Computed values

| Formula | System | Theory | Remark | Result |
|---|---|---|---|---|
| isolated V⁰–Ga⁰ atom pair | lowest electronic state found, unrestricted calculation | scalar-relativistic r²SCAN | - | net number of unpaired spins at a separation of 0.6 Å 2; net number of unpaired spins at a separation of 0.7 Å 2; net number of unpaired spins at a separation of 0.8 Å 2; net number of unpaired spins at a separation of 0.9 Å 2; net number of unpaired spins at a separation of 1 Å 2; net number of unpaired spins at a separation of 1.1 Å 2 |
| an isolated pair of neutral Tc and Cs atoms | lowest electronic state found, spin-unrestricted | scalar-relativistic PBE0 | unlike r2SCAN's | net number of unpaired spins at a separation of 0.5 Å 2; net number of unpaired spins at a separation of 1.8 Å 2; net number of unpaired spins at a separation of 2 Å 2 |
| an isolated pair of neutral O and W atoms | lowest electronic state found, spin-unrestricted | scalar-relativistic ωB97M-V | unlike r2SCAN's | net number of unpaired spins at a separation of 1 Å 2; net number of unpaired spins at a separation of 1.1 Å 2; net number of unpaired spins at a separation of 1.2 Å 2; net number of unpaired spins at a separation of 1.3 Å 2; net number of unpaired spins at a separation of 1.4 Å 2; net number of unpaired spins at a separation of 1.5 Å 2 |
| an isolated pair of neutral Lu and Tl atoms | lowest electronic state found, spin-unrestricted | scalar-relativistic r²SCAN | - | net number of unpaired spins at a separation of 1.6 Å 2; net number of unpaired spins at a separation of 1.8 Å 2; net number of unpaired spins at a separation of 2 Å 2; net number of unpaired spins at a separation of 2.2 Å 2; net number of unpaired spins at a separation of 2.4 Å 2; net number of unpaired spins at a separation of 2.6 Å 2 |
| isolated Ga⁰–Ge⁰ atom pair | lowest electronic state found, unrestricted calculation | scalar-relativistic r²SCAN | - | net number of unpaired spins at a separation of 1.2 Å 1; net number of unpaired spins at a separation of 1.3 Å 1; net number of unpaired spins at a separation of 1.4 Å 1; net number of unpaired spins at a separation of 1.5 Å 1; net number of unpaired spins at a separation of 1.6 Å 1; net number of unpaired spins at a separation of 1.8 Å 1 |
| isolated F⁰–W⁰ atom pair | lowest electronic state found, unrestricted calculation | scalar-relativistic Hartree-Fock | unlike r2SCAN's | net number of unpaired spins at a separation of 1.4 Å 5; net number of unpaired spins at a separation of 1.5 Å 5 |
| isolated Ar⁰–K⁰ atom pair | lowest electronic state found, unrestricted calculation | scalar-relativistic r²SCAN | - | net number of unpaired spins at a separation of 3.5 Å 1 |
| an isolated pair of neutral Sc and Ba atoms | lowest electronic state found, spin-unrestricted | scalar-relativistic r²SCAN | spin-contaminated, so the true ground state's may differ | net number of unpaired spins at a separation of 0.4 Å 1 |